Simulation summary

| Crystal | Symmetry | System | Method | Remark | Result |
|---|---|---|---|---|---|
| KTiS2 | R-3m | - | PBE | - | density of states within about 0.2 eV of the Fermi level 0.443 states/eV per atom; mean Fermi velocity 1.946 10⁵ m/s; largest spin moment on one atom 0.769 μB |
| hexagonal Ta$_2$Nb$_2$VMoN$_6$ | P$\bar{6}$ | uniaxial ε_[0001] = +3%, ε$_⊥$ = 0 | PET-OMAD-S (machine-learned potential) | - | energy relative to the unstrained cell 16.95 meV/atom; uniaxial stress, positive in tension 16.26 GPa |
| alpha-lithium gallium oxide | R$\bar{3}$m | uniaxial [0001] strain of -1% | PBEsol | without LO-TO splitting | top optical phonon 569 cm⁻¹ |
| orthorhombic SnSi$_5$Ge$_6$ | Pmm2 | uniaxial [100] strain of -1% | HSE06 | doubtful: the step to a band edge, which was taken from another method's bands, may not hold here | calculated smallest direct gap 0.797 eV |
| Hf3NbAlSi3 | Pm | - | LDA | - | density of states within about 0.2 eV of the Fermi level 0.243 states/eV per atom |
| orthorhombic Li$_2$TaNbO$_6$ | Amm2 | pressurized to 10 GPa | PBEsol | - | volume 12.4 Å³ per atom |
| tetragonal Ti$_2$TaC$_2$N | I4mm | - | PW91 | - | density of states within about 0.2 eV of the Fermi level 0.344 states/eV per atom |
| tetragonal YSc$_2$InN$_4$ | I4/mmm | keeping the YSc$_2$GaN$_4$ lattice | PBEsol | - | mean electron mass 0.30 electron masses |
| tetragonal Cr$_3$Mn$_3$Zn$_2$C$_2$ | P$\bar{4}$m2 | - | revPBE | - | density of states within about 0.2 eV of the Fermi level 0.818 states/eV per atom; spin polarisation near the Fermi level -0.57 %; largest spin moment on one atom 2.465 μB |
| trigonal SnPb$_3$C$_2$Ge$_2$ | P3m1 | - | PET-OMat-S (machine-learned potential) | - | volume 25.3 Å³ per atom |
| orthorhombic Ca$_2$SnTiO$_6$ | Pmm2 | - | LDA | - | hole mass (harmonic mean over directions) 1.661 m_e |
| rhombohedral GaAl$_4$P$_4$As | R3m | - | SCAN | - | calculated band gap 1.72 eV |